tetragonal NbIrCo$_2$ (space group P4/mmm) (+1.6% biaxial strain in the (110) plane) was studied in DFT (LDA), where its near-Fermi-level density of states (DOS, window half-width ≈ 0.2 eV) equals 0.857 states/eV per atom, its Fermi-surface average of v$_F$ equals 3.168 10⁵ m/s, its strain energy equals 11.33 meV atom⁻¹ and its average of the two in-plane principal stresses (tension taken as positive) equals 8.989 GPa.

cubic CuAuSn (space group F-43m) was studied in GAM, where its heat of formation equals 0.15 eV/atom.